## Si2Sn in Pmna, no. 53, +2% uniaxial strain along [010]
DFT-PBEsol results
volume: 24.0 Å³/atom

## nickel diselenide in Pa-3, no. 205
DFT-PBEsol results
density: 7.264 g/cm³
mean distance to the nearest neighbour: 2.414 Å
lattice constant a: 5.829 Å
mean distance from the Ni site to its 6 nearest neighbours: 2.414 Å
expt.: density 6.7948 g/cm³ (300 K), a = 5.95 Å (pyrite type)

## Br6CrCs2 in Fm-3m, no. 225, +3% uniaxial strain along [110]
WC results
net moment: 0.25 μB/atom

## HgO in P3221
HSE06+D3 results
remark: doubtful: two programs disagree under rev-vdW-DF2
lattice constant a: 3.676 Å
lattice constant c: 8.851 Å
mean distance to the nearest neighbour: 2.031 Å
shortest distance from O to its first shell of neighbours: 2.031 Å
longest distance from O to its first shell of neighbours: 2.031 Å
expt.: a = 3.577, c = 8.681 Å (trigonal)

## BaMnO6SrZr in F-43m, no. 216, spins parallel
DFT-r2SCAN results
largest spin moment on one atom: 2.491 μB

## Hf2S4Se2Ti in Cm, no. 8
HSE06+D3 results
calculated smallest direct gap: 1.130 eV

## AgIr4Ni3 in P-4m2, no. 115, on the lattice of Co4Ni3Ag
DFT-r2SCAN results
density of states within about 0.2 eV of the Fermi level: 0.894 states/eV per atom

## Cu2MnSiS3Se in Cm
DFT-r2SCAN results
net moment: 0.62 μB/atom

## MnCo3Al2 in P-3m1, -1.5% uniaxial strain along [0001]
MS1 results
density of states within about 0.4 eV of the Fermi level: 0.398 states/eV per atom
spin polarisation near the Fermi level: 59.89 %
largest spin moment on one atom: 2.849 μB

## Sr6IrO in P-31m, +0.8% uniaxial strain along [0001]
HISS results
calculated band gap: 0.00 eV

## Pt10AlGaAs2 in I4/mmm
DFT-PBEsol results
density of states within about 0.4 eV of the Fermi level: 0.224 states/eV per atom
shear modulus (Hill average): 72.94 GPa
Young's modulus (Hill average): 197.6 GPa
elastic constant C11: 365.8 GPa
elastic constant C12: 133.2 GPa
elastic constant C13: 189.3 GPa

## In3MnSr in Pm-3m, no. 221, +1% uniaxial strain along [001]
MACE-MPA-0+D3(BJ) (machine-learned potential) results
energy relative to the unstrained cell: 0.968 meV/atom
uniaxial stress, positive in tension: 1.159 GPa